First-principles data

According to r2SCAN, Hf₂S₄Sr (Cmcm) has an absorption cross section per unit volume of a small sphere in water from 400 to 700 nm of 13 μm²/μm³ and an absorption cross section per unit volume of a small sphere in water from 700 to 1350 nm of 13 μm²/μm³.